Computed values

| Crystal | Symmetry | System | Theory | Remark | Energy of formation [eV] |
|---|---|---|---|---|---|
| Ba2Ag3InAl4 | P-4m2 | neutral Al vacancy (site 3 of 3), 30-atom cell, from the pure elements | GGA-PBEsol | - | 0.72 |
| Co2Pd3 | #166 | neutral missing palladium atom (next to 3 Co and 9 Pd), 35-atom cell, Pd-rich | MACE-MPA-0 (machine-learned potential) | - | 1.33 |
| Ni5InP | #123 | neutral missing indium atom, 28-atom cell, from the pure elements | vdW-DF2 | doubtful: it includes the strain energy of another functional's geometry | 0.45 |
| Cd3Hg3S2Te4 | #6 | neutral copper interstitial, 24-atom cell, from the pure elements | GGA-PBEsol | - | 1.04 |
| CaPdNiAl5 | #44 | neutral missing nickel atom, 32-atom cell, from the pure elements | GGA-PBEsol | - | 1.93 |
| La5Ge2Te | Fmmm | neutral Ge-on-Te antisite, 32-atom cell, from the pure elements | HSE | doubtful: it includes the strain energy of another functional's geometry | 1.42 |
| Ti3SiO8 | #10 | neutral missing oxygen atom (site 2 of 4), 48-atom cell, from the pure elements | HSE | doubtful: it includes the strain energy of another functional's geometry | 5.06 |
| In4AsSb3 | #25 | neutral hydrogen interstitial, 32-atom cell, from the pure elements | GGA-PBEsol | - | 1.24 |
| La6P3As2Bi | #12 | neutral antisite phosphorus on the arsenic sublattice, 36-atom cell, from the pure elements | GGA-PBEsol | - | 0.01 |
| rock-salt yttrium monoselenide | #225 | neutral hydrogen interstitial, 32-atom cell, Se-rich | PET-MAD-S 1.6 (machine-learned potential) | - | -0.02 |
| CoAgAl2 | #225 | neutral missing silver atom, 32-atom cell, from the pure elements | PET-OMat-S (machine-learned potential) | - | -0.55 |
| Ac3O4I | P4/mmm | neutral Xe interstitial, 32-atom cell, from the pure elements | DFT-LDA | doubtful: it includes the strain energy of another functional's geometry | 2.24 |
| Ni2SnSb | #187 | neutral missing antimony atom, 32-atom cell, from the pure elements | r²SCAN | - | 2.74 |
| Cd3ZnSn2O8 | Pm | neutral O vacancy (site 3 of 8), 28-atom cell, from the pure elements | N12 | doubtful: it includes the strain energy of another functional's geometry | 3.34 |
| ScAlN2 | P4mm | neutral Al-on-Sc antisite (site 1 of 3), 48-atom cell, from the pure elements | BLYP | doubtful: it includes the strain energy of another functional's geometry | 0.69 |
| HfSnSSe3 | #156 | neutral antisite sulfur on the selenium sublattice (site 1 of 6), 36-atom cell, from the pure elements | HSE06+D3(BJ) | doubtful: it includes the strain energy of another functional's geometry | -0.22 |
| Pt4Cu3Al3 | #1 | neutral missing platinum atom (next to 3 Al, 5 Cu and 3 Pt), 30-atom cell, from the pure elements | PET-MAD-S 1.6 (machine-learned potential) | - | 2.05 |
| HfCr2 | Fd-3m | neutral Cr vacancy, 24-atom cell, Hf-rich | AM05 | doubtful: it includes the strain energy of another functional's geometry | 3.73 |
| MgTa3B8 | #191 | neutral missing boron atom (site 2 of 2), 48-atom cell, from the pure elements | HSE | doubtful: it includes the strain energy of another functional's geometry | 0.00 |
| Co2Ga3 | #164 | neutral cobalt self-interstitial, 30-atom cell, Ga-rich | SevenNet-0 (machine-learned potential) | - | 0.44 |
| Ba2Sr3Ga5Sn | P-6m2 | neutral Ba interstitial, 33-atom cell, from the pure elements | HSE | doubtful: it includes the strain energy of another functional's geometry | 3.95 |
| Cs2TaBr6 | #225 | neutral missing tantalum atom, 36-atom cell, from the pure elements | MACE-MPA-0 (machine-learned potential) | - | 3.54 |
| CaMgZn2Al | #119 | neutral missing aluminum atom, 25-atom cell, from the pure elements | r²SCAN | - | 1.51 |
| Y8AuGe5 | #82 | neutral antisite gold on the germanium sublattice (site 1 of 2), 28-atom cell, from the pure elements | GGA-PBEsol | - | 0.93 |